DFT results

When monoclinic Sb$_2$CrS$_6$ (C2/m, monoclinic) is calculated with BEEF-vdW, the average DOS within approximately ±0.2 eV of the Fermi level is 0.350 states/eV per atom, the spin polarization around the Fermi energy is -28.18 % and the largest on-site spin moment is 2.671 μ_B.